| crystal | method | remark | result |
|---|---|---|---|
| a-HfO2/largely disordered Al3Pt interface, interfacial oxygen 7 nm⁻² | DFT-r2SCAN | a learned potential made the glass | work function of the parted electrode 4.614 eV |
| a-HfSiO4/largely disordered CdW interface, interfacial oxygen 4.5 nm⁻² | DFT-r2SCAN | a learned potential made the glass | work function of the parted electrode 4.450 eV |
| CoTl on amorphous Al2O3 | DFT-r2SCAN | a learned potential made the glass | work function of the parted electrode 3.626 eV; unrelaxed work of separation 0.298 J/m² |
| a-HfO2/Ru3Zr interface | DFT-r2SCAN | a learned potential made the glass | work function of the parted electrode 3.823 eV; unrelaxed work of separation 3.280 J/m² |